Computed values

Task: estimate the transition-state theory on r2SCAN+rVV10 result for HfCl4 adsorbed on a full inhibitor layer of butanethiol (bound by BuSH + OH* → C4H9S* + H2O; 3.3 per nm²) on amorphous HfO$_{2}$ film surface with an areal OH density of 6.7/nm² (1.19 nm² periodic slab, gas held at 10 Pa) (remark: not checked against measurements; one patch of a glass that a learned potential made; with estimated vibrations).
Answer: log10 of the equilibrium fractional coverage by the intact molecule, ignoring reactions (250 °C) -0.2

Q: What does PBEsol ΔSCF on r2SCAN+rVV10 geometries give for a C atom (in a molecule with no bond to the surface; bonded to 2 C and 2 Co) of intact adsorbed dicobalt hexacarbonyl tert-butylacetylene on amorphous SiO$_{2}$ bearing 4.1 silicon-bound CH$_{3}$ groups per square nanometer (coverage = 0.69/nm2) (remark: not checked against measurements; one small patch, and a learned potential made the glass)?
A: The core-level C 1s binding-energy shift (relative to C bonded to 2 C and 2 Co in gaseous CCTBA) is -0.98 eV.

Task: estimate the HSE06 on r2SCAN geometries result for an O atom (bonded to 1 In and 2 Ga; 3.52 Å from the defect) at interstitial H (charge +1; as a hydroxyl; nearest metals Zn at 2.4 Å, Zn at 2.4 Å, Ga at 2.7 Å, In at 2.9 Å and Zn at 3.4 Å) in amorphous InGaZnO4 of low density (4.75 g/cm³) (remark: such values missed their lab check; a learned potential made the glass).
Answer: quadrupole coupling C_Q of ¹⁷O 5.79 MHz

Q: What does r2SCAN + T-matrix and Boltzmann transport give for the point defect N$_{Sb}$ in AlSb (charge state 0, 1×10²⁰ defects per cm³) (remark: this method missed its lab check)?
A: The mean phonon-defect scattering rate from the mass change alone (0.5 THz) is 0.050 ns⁻¹, the mean phonon-defect scattering rate from the mass change alone (1 THz) is 0.79 ns⁻¹, the mean phonon-defect scattering rate from the mass change alone (1.5 THz) is 4.6 ns⁻¹, the mean phonon-defect scattering rate from the mass change alone (2 THz) is 17 ns⁻¹ and the mean phonon-defect scattering rate from the mass change alone (3 THz) is 78 ns⁻¹.